Computed values

At the DFT-HSE06 level, Zn3Au3Ti(0001) (space group R-3, rhombohedral) (thickness t = 12.0 Å) (remark: doubtful: it includes the strain energy of another functional's geometry) shows an E_surf of 1.40 J/m^2.
According to r2SCAN+SOC, the Ir_Si defect in epsilon-iron monosilicide (25% Ir substitution) has a computed HOMO-LUMO gap of 0.000 eV.
According to DFT-PBEsol, Au4BaAs2(100) (space group C2/m, monoclinic) (thickness t = 12.0 Å) has a work function φ of 3.74 eV.
According to DFT-HSE06, SnPd3 (space group R-3m, rhombohedral) has a computed electronic band gap of 0.00 eV.
At the MACE-MPA-0 (machine-learned potential) level, the Si_Ge defect (site 4 of 4) in Sn5Ge7 (space group P2, monoclinic) (on 1 of 14 sublattice sites) shows a substitution energy of 0.15 eV.
According to DFT-r2SCAN, the (11-20) surface of HfZr2S6 (space group P-3m1) (9.4 Å film) has an E_surf of -0.16 J/m^2.
At the DFT-PBEsol level, Sc4TiIn5 (space group P4/mmm) shows an incompressibility of 80 GPa.
According to r2SCAN+rVV10, the neutral V_Tl defect in HfPbTl2S4 (space group C2/c, monoclinic) (32-atom host supercell, chemical potentials taken from the elemental phases) has a formation energy of 1.64 eV.
At the DFT-PBEsol level, Mo2Ti (space group P-3m1, trigonal) shows a minimum optical phonon frequency ω_min at the Γ point (imaginary modes negative) of 194.6 cm-1.
According to rMS-RPBEl, AlPd4YMg2(10-10) (space group R-3m, rhombohedral) (thickness t = 6.5 Å) has a computed electronic band gap of 0.00 eV.
At the DFT-PBEsol level, germanium carbide(11-20) (space group P-6m2, hexagonal) (thickness t = 8.0 Å) shows an E_surf of 1.92 J/m^2.
At the r2SCAN+D3(BJ) level, KCsS (space group P4/nmm, tetragonal) shows a cell volume per atom of 35.1 Å^3/atom.
At the rSCAN level, the Sn_Al defect in AlFe4W (space group F-43m, cubic) (on 1 of 4 sublattice sites) shows a DOS within ~0.4 eV of EF of 0.620 states/eV per atom, a spin polarisation in the vicinity of the Fermi level of 18.11 %, a M_tot per cell of 34.25 μB and a largest local magnetic moment (spin contribution) of 2.445 μB.
According to DFT-r2SCAN, the neutral Pd_Y defect in Al5PdY3 (space group P31m, trigonal) (27-atom host supercell, chemical potentials taken from the elemental phases) has a formation energy of 1.83 eV.
According to DFT-r2SCAN, HfCuSiAs (space group P4/nmm) has a cell volume per atom of 15.9 Å^3/atom.
At the vdW-DF-cx level, the Co_Ge defect in germanium disulfide (space group P42/nmc, tetragonal) (on 1 of 8 sublattice sites) (remark: doubtful: it includes the strain energy of another functional's geometry) shows a substitution energy of 1.08 eV.
According to DFT (LDA), a freestanding sheet of HfTe (space group P4/nmm, tetragonal) (1L nanosheet) has a cleavage energy of 0.47 J/m^2.
According to PBEsol+D3(BJ), the (11-20) surface of In3GaPAs3 (space group P3m1) (6.3 Å film) has an electron affinity χ of 4.22 eV.
At the DFT-r2SCAN level, Al3CuNi(11-20) (space group R3m, rhombohedral) (thickness t = 6.9 Å) shows a work function φ of 4.33 eV.
According to DFT-PBEsol, a neutral Cu-on-Ag antisite in Ti3AgCu4 (space group Pmm2) (32-atom cell) has a DOS within ~0.4 eV of EF of 0.810 states/eV per atom.
According to r2SCAN+rVV10, the (10-10) surface of La3FeGa3Ge2 (space group P-62m) (6.2 Å film) has an E_surf of 1.17 J/m^2.
According to DFT-r2SCAN, CoScH3 (space group Cmcm, orthorhombic) has a cell volume per atom of 7.7 Å^3/atom.
At the HISS level, GaZnCuSe3(010) (space group Cm, monoclinic) (thickness t = 7.9 Å) shows an IP of 6.24 eV.
At the DFT-HSE06 level, Pt substituting for Co in Co2FeAl (space group Fm-3m) (1 in 16) (remark: doubtful: it includes the strain energy of another functional's geometry) shows a substitution energy of -1.93 eV.